With r²SCAN, we obtain for BaTi2O5 [Pnma] an average second-order on-site IFC of Ba atoms of 101 N/m, an average second-order on-site IFC of Ti atoms of 435 N/m and an average second-order on-site IFC of O atoms of 206 N/m.